platinum replacing one titanium atom 4.6 Å below the C54 TiSi₂(131) surface terminated by silicon and titanium, a < b < c setting; RPBE on rescaled rev-vdW-DF2 geometries (remark: the same calculation in rev-vdW-DF2 missed its lab check on pure metals); E_f(Pt_Ti) with respect to solid Pt and Ti: 0.80 eV
alpha-cristobalite SiO₂ (101) surface carrying 4.9 × 10¹⁴ single silanols/cm², band of the antisymmetric C-H stretch of CH3 bonded to Al (2 modes per cell) at the reacting site after the step O-SiMe3* + AlMe2(OiPr) → O-AlMe(OiPr)* + SiMe4 (earlier: SiMe3(NMe2) binds at O-H and loses NMe2 as HNMe2), lateral cell size 1.6 nm²; rev-vdW-DF2 (remark: not checked against measurements; the product may have lower forms); per-cell infrared absorption intensity for light polarized normal to the surface: 5.1 km/mol
ordered Ga₀.₂₅Al₀.₇₅P (space group P4̄3m), Ba substituting for Al, ordered alloy; HSE06 (remark: a charge may not be stable; a lower state may be missing; a further charge may be stable; not checked against measurements); highest thermodynamically stable charge state: 2 e
4H-silicon carbide (space group P6₃mc), defect pair of Cl substituting for C and vanadium substituting for Si, 4H polytype, charge +3, spin 1/2, on the quasi-cubic site of C and the quasi-cubic site of Si, about Cs symmetry, nucleus: Cl with 3 Si at 2.30 to 2.31 Å and 1 V at 2.47 Å, part of the defect, 2.47 Å from the atom with the most spin; HSE06 (remark: the isotropic part lacks core polarization; in a test radical the isotropic part was over 25% off the all-electron value); ³⁵Cl isotropic HFCC: -4.56 MHz; A_aniso(³⁵Cl) (A∥ = A_iso + 2A_aniso): -0.62 MHz
bond scission in Ni(CH₂CHCH₂)₂* to give Ni(CH₂CHCH₂)* and CH₂CHCH₂* on Si-terminated NiSi₂(111) with a pre-existing Ni adlayer of 15.6 atoms per nm², simulation cell of 1.15 nm² in the surface plane; harmonic transition-state theory on r2SCAN+rVV10//rev-vdW-DF2 (remark: the same calculation in rev-vdW-DF2 missed its lab check on clean surfaces' barriers; an adsorbed state may be short-lived; an earlier saddle may be higher); log10 of the forward rate constant in s⁻¹ at 200 °C: 12.1; log10 of the forward rate constant in s⁻¹ at 300 °C: 12.2; log10 of the forward rate constant in s⁻¹ at 400 °C: 12.4
clean TiO₂-terminated (001) surface of tetragonal SrTiO₃, etch step Br2(g) → Br (on 1 O) + Br (on 1 Ti) (Br2 breaking its Br-Br bond), lateral cell area of 1.21 nm²; r2SCAN+rVV10; ΔZPE of activation from the adsorbed state: 0.00 eV; zero-point energy correction to the transition-state energy, relative to the separated reactants: 0.02 eV; zero-point correction to the adsorption energy before reaction: 0.02 eV; difference in zero-point vibrational energy between the product and the separated reactants: 0.03 eV
bond scission in CH₃C(CH₂)N* to give CH₃CN* and CH₂* on Si-terminated CoSi₂(111) with a pre-existing N adlayer of 5.4 atoms per nm², simulation cell of 1.12 nm² in the surface plane; rev-vdW-DF2 (remark: this method missed its lab check on clean surfaces' barriers; the surface itself rearranges; the layer rearranges into a lower form than its reference; the layer has a lower arrangement that the search missed; the barrier may be too high, as the path starts above the reactants' lowest state; may include a further rebuilding of the surface; the layer is metastable); reverse activation barrier from the separately adsorbed products: 1.12 eV
monoclinic HfO2 (space group P21/c), Al on Hf's site next to interstitial Cu, charge 0, atom: O with 1 Al at 2.04 Å, 1 Cu at 2.10 Å and 2 Hf at 2.11 to 2.23 Å, 2.0 Å from the defect; r2SCAN ΔSCF (remark: such values missed their lab check); ΔEB(O 1s) relative to the same site in the perfect lattice: -0.02 eV; O 1s XPS chemical shift vs. the mean of all oxygen sites in the defect-free crystal: -0.26 eV; O 1s BE shift due to initial-state effects, relative to the same lattice site in the pristine bulk: 0.18 eV; final-state term of the O 1s CLS (referenced to the equivalent site in the defect-free bulk): -0.20 eV
aqueous reaction of OH⁻ and N(CH₃)₄⁺ with Si(NH₂)₃-N(SiH₃)₂ (a model cluster for Si3N4) that breaks the Si–N bond, associative mechanism, 3 additional explicit waters, preformed etchant complex at 1 mol/L; ωB97M-V/SMD//B3LYP-D4 (remark: this method missed its lab check; no saddle was found, so a constrained structure stands in for it); relative free energy of TS2 at 25 °C (Si-N cleavage, separated reactants taken as zero): 51.3 kJ mol⁻¹
HfSiO4 (space group I41/amd), B on Si's site next to Si on Hf's site, charge -2, spin 1/2, about Cs symmetry, nucleus: O with 1 Si at 1.63 Å and 2 Hf at 2.08 to 2.34 Å, 4.71 Å from the atom with the most spin; HSE06; ¹⁷O isotropic hyperfine coupling constant: -8.32 MHz; A_dip(¹⁷O) (A∥ = A_iso + 2A_dip): -1.04 MHz; ¹⁷O nuclear quadrupole coupling e²Qq/h: -2.90 MHz; nuclear quadrupole coupling asymmetry η: 0.66; N↑ − N↓ in the atom's Voronoi cell: 0.006 electrons; PAW-sphere s spin population of the atom: 0.001 electrons
Si-H bond cleavage in Si(OH)-H on the edge of a 10-atom silicon cage cluster, H-capped as on a (100) surface, by aqueous NH₂O⁻, 3 additional explicit H₂O, etchant at 1 mol L⁻¹, associative reaction path; ωB97M-V/SMD//B3LYP-D4 (remark: this method missed its lab check); Gibbs free energy of the reactant complex relative to the separated reactants at 25 °C: -21.1 kJ mol⁻¹; ΔG‡(TS1) vs. separated reactants (Si–O formation + H transfer, 25 °C): 15.9 kJ mol⁻¹; G(adduct intermediate) − G(separated reactants) at 25 °C: -18.9 kJ mol⁻¹; G(TS2) − G(separated reactants) for Si–H cleavage with 2 H transfers at 25 °C: 30.9 kJ mol⁻¹; G_rel of the product complex (25 °C, reference: infinitely separated reactants): -95.6 kJ mol⁻¹
adsorbate-free Rh (111) facet, C atom (bonded to 3 H and C; one of 2 alike) of intact adsorbed HNEt2, adsorption density 1.01 nm⁻²; r2SCAN+rVV10; smallest bonded C–H distance: 1.09 Å; longest C–H bond length: 1.10 Å; interatomic distance between bonded C atoms: 1.51 Å; height above the topmost non-hydrogen atom of the adsorbate-free surface: 3.2 Å
TaSi₂ (tantalum disilicide) (space group P6₂22), Y diffusion via vacancies, occupying the Ta lattice site, associated with a missing Ta atom; PBEsol on r2SCAN geometries (remark: not checked against measurements; an upper bound; activation energies built on it missed their lab check); energy barrier for migration parallel to [001]: 5.78 eV; upper-bound activation energy for migration in three dimensions: 5.78 eV; highest saddle-point energy for solute jumps, relative to the most stable solute–vacancy pair: 5.12 eV
zincblende gallium(III) arsenide, Zn at an interstitial site, net charge +1, 1 unpaired e⁻, 1E20 defects/cc, free-carrier scattering omitted; HSE06 (partly with r2SCAN force constants) + T-matrix and Boltzmann transport (remark: the same calculation in r2SCAN missed its lab check on dopants that give free carriers; the defect's scattering is probably a little low; leaves out scattering by the defect's spin or reorientation; from a small supercell, whose images affect the defect strongly); LTC at room temperature with the defect modelled as massless and altering only the interatomic force constants: 33.0 W/mK
amorphous In-Zn oxide (In:Zn = 1:2), O atom (bonded to 2 In and 2 Zn; 3.16 Å from the defect) at interstitial H (charge -1; as H on metal; nearest metals Zn at 1.6 Å, In at 1.8 Å, Zn at 2.3 Å, Zn at 3.3 Å and In at 3.4 Å); r2SCAN (remark: not checked against measurements; a learned potential made the glass; usually not the lowest form at this charge; without the cell's charged background, about 0.2 eV higher per unit of positive charge; with the core hole its sign may differ); O 1s binding energy shift in the initial-state approximation, relative to the O mean in the pristine film: 0.43 eV; initial-state O 1s core-level shift (CLS) from the same atom's binding energy in the pristine structure: 0.15 eV
Co diffusion along the coincidence interface of Cu(111) with N-terminated TiN(111), matched at 4:3 surface cells, rotated by 30°, TiN strained by -2.4% and -2.4%; PBEsol (remark: the same calculation in r2SCAN missed its lab check; an idealized interface); activation energy Q for diffusion parallel to [1̄01], incl. any defect formation: 1.52 eV; activation energy Q for diffusion parallel to [12̄1], incl. any defect formation: 1.52 eV; change in diffusion activation energy from bulk to boundary (direction of lowest activation energy): -0.84 eV; Qgb,min − Q_bulk + E_seg: -1.17 eV
cyclo[CH(SiCl₃)CHCHCHCH]* → cyclo[CH(SiCl₂)CHCHCHCH]* + Cl* on Si/Ti-terminated Ti₅Si₃(0001); harmonic transition-state theory on RPBE//rev-vdW-DF2 (remark: the program warned about an electronic state); log10 of the forward rate constant in s⁻¹ at 200 °C: 5.9; log10 of the forward rate constant in s⁻¹ at 300 °C: 7.1; log10 of the forward rate constant in s⁻¹ at 400 °C: 8.0; log10 of the reverse reaction rate per site in s⁻¹ at unit coverages and 300 °C: -11.0; log10 of the probability of reaction per surface impingement from the gas at 300 °C: -7.1
alpha-quartz germanium oxide, Al substituting for Ge, charge 0, spin 1/2, about C1 symmetry, nucleus: O with 1 Al at 1.70 Å and 1 Ge at 1.71 Å, 2.77 Å from the atom with the most spin; r2SCAN on HSE06 geometries (remark: HSE06, which gave the structure, may spread the hole too far; in a test radical the isotropic part was over 25% off the all-electron value); ¹⁷O isotropic hyperfine coupling constant: -5.99 MHz; A_dip(¹⁷O) (A∥ = A_iso + 2A_dip): -11.3 MHz
gas-phase protolysis MgCp2 + HCOOH → Mg(HCOO)Cp + CpH; transition-state theory with Eckart tunneling on PW6B95-D3(BJ)//ωB97X-D3(BJ) (remark: the same calculation in ωB97M-V missed its lab check on rates; overstated, as the saddle lies below the reactants); log10(k∞/cm³ molecule⁻¹ s⁻¹) at 100 °C: -12.2; log10(k∞/cm³ molecule⁻¹ s⁻¹) at 200 °C: -12.6; log10(k∞/cm³ molecule⁻¹ s⁻¹) at 300 °C: -12.9; log10(k∞/cm³ molecule⁻¹ s⁻¹) at 400 °C: -13.0
amorphous indium gallium oxide with an atomic In:Ga ratio of 1:5, Ga atom (bonded to 4 O; 3.65 Å from the defect) at interstitial H (charge +1; as a hydroxyl; nearest metals Ga at 2.4 Å, Ga at 2.5 Å, Ga at 2.6 Å, Ga at 3.0 Å and Ga at 3.4 Å); r2SCAN (remark: such values missed their lab check; a learned potential made the glass; the sign means little, as η is near 1); ⁷¹Ga quadrupolar coupling constant C_Q: -10.5 MHz; asymmetry parameter of the nuclear quadrupole interaction: 0.92
wurtzite AlN (space group P63mc), Zn on Al's site next to a vacancy of Al, charge -1, spin 3/2, about Cs symmetry, nucleus: Al with 4 N at 1.84 to 1.89 Å, 1.84 Å from the atom with the most spin, mean of 2 alike; PBEsol on HSE06 geometries; ²⁷Al quadrupolar coupling constant: -4.48 MHz; N↑ − N↓ in the atom's Voronoi cell: 0.007 electrons
AuAl₂ (purple gold) (space group Fm3̄m), freestanding [110]-oriented nanowire, 0.47 nm in diameter,, Al₃Au per period, 4 atoms in total; RPBE on rescaled r2SCAN geometries (remark: this method missed its lab check on elements' work functions; partly reconstructed from the ideal cut); Φ: 4.17 eV
atomic Si adsorbed on Al/Cu-terminated η2-CuAl(001) (axes b < c < a); rev-vdW-DF2; net atoms-in-molecules (AIM) charge of the adsorbate: -1.18 e; ΔWF on adsorption, 1.23 nm² per adsorbate: 0.27 eV; highest harmonic vibrational frequency of the adsorbate: 238 cm⁻¹
amorphous indium zinc oxide with an atomic In:Zn ratio of 1:5, Zn atom (bonded to 4 O; 3.12 Å from the defect) at an O vacancy holding one H (charge +1; as H on metal; the missing O was bonded to 4 Zn; nearest metals Zn at 1.9 Å, Zn at 2.0 Å, Zn at 2.1 Å, Zn at 3.1 Å and Zn at 3.1 Å); LAK on r2SCAN geometries (remark: such values missed their lab check; a learned potential made the glass); ⁶⁷Zn quadrupolar coupling constant C_Q: 21.7 MHz